r2SCAN predicts that the Si-doped Σ17(410)[001] symmetric tilt grain boundary in fcc Cu (on a Cu site at a distance of 2.2 Å from the grain boundary plane, 1 solute atom per 0.79 nm² of boundary) (remark: this method missed its lab check) has a segregation energy from substitutional solution in bulk copper (negative when the solute is bound) of -0.06 eV.